Simulation summary

Crystal, Case, Method, Remark, Result
BCl3 adsorbed on the Ru(0001) surface, -, RPBE//rev-vdW-DF2, the same calculation in rev-vdW-DF2 missed its lab check, "ΔE_ads (negative for stable adsorption) -0.31 eV; reaction energy to form it from the gases HCl, BH3 and H2 -2.44 eV"
gaseous SnEtCl3, name: trichloro(ethyl)tin, ωB97M-V//ωB97X-D3(BJ), -, contribution of chlorine 3p atomic orbitals to the molecular orbital holding the excess electron in the relaxed anion 39 %; contribution of tin 5s atomic orbitals to the molecular orbital holding the excess electron in the relaxed anion 30 %; contribution of tin 5p atomic orbitals to the molecular orbital holding the excess electron in the relaxed anion 21 %; contribution of carbon 2p atomic orbitals to the molecular orbital holding the excess electron in the relaxed anion 5 %; rms radius of the anion orbital holding the extra electron after geometry relaxation 2.3 Å